DFT results

Q: What does PBEsol+DMFT give for ZrNb2N in P4/nmm?
A: The largest lasting moment of a d shell in the paramagnet is 0.137 μB, the largest instantaneous moment of a d shell is 1.732 μB and the mass enhancement of the quasiparticles is 1.097.

Task: estimate the PBEsol+DMFT result for 1T-nickel ditelluride.
Answer: largest lasting moment of a d shell in the paramagnet 0.075 μB, largest instantaneous moment of a d shell 1.005 μB and mass enhancement of the quasiparticles 1.133

Q: What does PBEsol+DMFT give for FePtNi in Amm2, #38?
A: The largest lasting moment of a d shell in the paramagnet is 2.525 μB and the largest instantaneous moment of a d shell is 2.769 μB.

Q: What does PBEsol+DMFT give for CoCuAl in I4mm, #107 (ε_[100] = -0.75%, uniaxial)?
A: The largest lasting moment of a d shell in the paramagnet is 0.180 μB, the largest instantaneous moment of a d shell is 1.369 μB and the mass enhancement of the quasiparticles is 1.372.

Q: What does PBEsol+DMFT give for Zr2PdMn3Al2 in P3m1 (+1.6% biaxial strain in the (10-10) plane, other dimensions held)?
A: The largest lasting moment of a d shell in the paramagnet is 2.988 μB and the largest instantaneous moment of a d shell is 3.267 μB.

Q: What does PBEsol+DMFT give for Ti<sub>2</sub>SnSe<sub>6</sub> in P-31m, #162 (at 2 gigapascals)?
A: The largest lasting moment of a d shell in the paramagnet is 0.000 μB, the largest instantaneous moment of a d shell is 1.454 μB and the mass enhancement of the quasiparticles is 1.066.

Q: What does PBEsol+DMFT give for WRh4 in I4/m?
A: The largest lasting moment of a d shell in the paramagnet is 0.108 μB, the largest instantaneous moment of a d shell is 1.287 μB and the mass enhancement of the quasiparticles is 1.151.

Task: estimate the PBEsol+DMFT result for MgCoIrSn in F-43m, #216 (biaxially strained by -1.5% in the (110) plane).
Answer: largest lasting moment of a d shell in the paramagnet 0.416 μB, largest instantaneous moment of a d shell 1.390 μB and mass enhancement of the quasiparticles 1.735

Task: estimate the PBEsol+DMFT result for Li<sub>2</sub>MoTe<sub>4</sub> in I-42m, #121 (at 3 gigapascals).
Answer: largest lasting moment of a d shell in the paramagnet 0.048 μB, largest instantaneous moment of a d shell 1.781 μB and mass enhancement of the quasiparticles 1.039

Task: estimate the PBEsol+DMFT result for Ti4TaCrGe4 in P3m1.
Answer: largest lasting moment of a d shell in the paramagnet 2.082 μB and largest instantaneous moment of a d shell 2.774 μB

Q: What does PBEsol+DMFT give for Ti<sub>2</sub>NbCu<sub>12</sub> in I4/m, #87 (at 15 gigapascals)?
A: The largest lasting moment of a d shell in the paramagnet is 0.246 μB, the largest instantaneous moment of a d shell is 1.770 μB and the mass enhancement of the quasiparticles is 1.147.

Q: What does PBEsol+DMFT give for ScMn<sub>2</sub>Al<sub>5</sub> in I4/mmm, #139 (biaxially strained by +1.6% in the (001) plane)?
A: The largest lasting moment of a d shell in the paramagnet is 2.711 μB and the largest instantaneous moment of a d shell is 3.074 μB.

Task: estimate the PBEsol+DMFT result for TiIrCoCu in F-43m, #216 (using the TiIrCoAl cell parameters).
Answer: largest lasting moment of a d shell in the paramagnet 0.540 μB, largest instantaneous moment of a d shell 1.566 μB and mass enhancement of the quasiparticles 1.519

Task: estimate the PBEsol+DMFT result for MnFe<sub>4</sub>Co<sub>4</sub>Ni in P4mm, #99.
Answer: largest lasting moment of a d shell in the paramagnet 1.738 μB, largest instantaneous moment of a d shell 2.383 μB and mass enhancement of the quasiparticles 2.841

Task: estimate the PBEsol+DMFT result for MnPd10 in C2/m (remark: doubtful: differences from other cells or methods may come from unequal k-meshes, smearings or other settings).
Answer: largest lasting moment of a d shell in the paramagnet 4.113 μB and largest instantaneous moment of a d shell 4.189 μB

Task: estimate the PBEsol+DMFT result for Pd3Ni13 in P-6m2 (at 5 GPa).
Answer: largest lasting moment of a d shell in the paramagnet 0.394 μB, largest instantaneous moment of a d shell 1.045 μB and mass enhancement of the quasiparticles 2.395

Task: estimate the PBEsol+DMFT result for Mo4Au3O12 in Im-3 (on the lattice of Mo4Cu3O12).
Answer: largest lasting moment of a d shell in the paramagnet 0.175 μB, largest instantaneous moment of a d shell 1.646 μB and mass enhancement of the quasiparticles 1.181

Q: What does PBEsol+DMFT give for W<sub>2</sub>Ir<sub>3</sub>Co<sub>3</sub> in P-6m2, #187?
A: The largest lasting moment of a d shell in the paramagnet is 0.323 μB, the largest instantaneous moment of a d shell is 1.492 μB and the mass enhancement of the quasiparticles is 1.441.

Q: What does PBEsol+DMFT give for Ti2FeIr in P4/mmm?
A: The largest lasting moment of a d shell in the paramagnet is 0.632 μB, the largest instantaneous moment of a d shell is 1.771 μB and the mass enhancement of the quasiparticles is 1.600.

Task: estimate the PBEsol+DMFT result for Rb<sub>3</sub>RhH<sub>6</sub> in Fm-3m, #225.
Answer: largest lasting moment of a d shell in the paramagnet 0.051 μB and largest instantaneous moment of a d shell 1.055 μB

Task: estimate the PBEsol+DMFT result for LaNiSnSi in Cmcm, #63.
Answer: largest lasting moment of a d shell in the paramagnet 0.054 μB, largest instantaneous moment of a d shell 0.984 μB and mass enhancement of the quasiparticles 1.097

Task: estimate the PBEsol+DMFT result for WMo<sub>2</sub>S<sub>2</sub>Te<sub>4</sub> in P3m1, #156 (ε_[11-20] = +1%, uniaxial).
Answer: largest lasting moment of a d shell in the paramagnet 0.000 μB, largest instantaneous moment of a d shell 1.767 μB and mass enhancement of the quasiparticles 1.045

Q: What does PBEsol+DMFT give for BaPdF<sub>5</sub> in Immm, #71?
A: The largest lasting moment of a d shell in the paramagnet is 0.877 μB and the largest instantaneous moment of a d shell is 1.158 μB.

Q: What does PBEsol+DMFT give for CrMoP2 in P-6m2 (P-6m2 order with 12% unlike pairs)?
A: The largest lasting moment of a d shell in the paramagnet is 0.355 μB, the largest instantaneous moment of a d shell is 1.962 μB and the mass enhancement of the quasiparticles is 1.288.